According to MS-PBEl, a LaPdSi(112̄0) slab (#194) (8.4 Å thick layer) has a density of states within about 0.2 eV of the Fermi level of 0.951 states/eV per atom.